Crystal & Case & Functional & Remark & E_slab+ads − E_slab − E_ads,free [eV] \\
\hline
GeH4 adsorbed on hydroxylated monoclinic HfO2(001), with 7.6 bridging OH per nm² & coverage 0.95 per nm², intact & RPBE-D3//r2SCAN+rVV10 & not checked against measurements & -0.33 \\